First-principles data

Compound & Space group & Functional & Result & observed \\
\hline
H4NI & P4/nmm & r²SCAN+D3(BJ) & bulk modulus 14 GPa & H4NI (8-coordinate, Pm-3m): bulk modulus = 18.8 GPa (8-coordinate polymorph) \\
Mo1 O12 Y6 & R-3, no. 148 & HSE06 hybrid DFT & calculated smallest direct gap 3.900 eV & - \\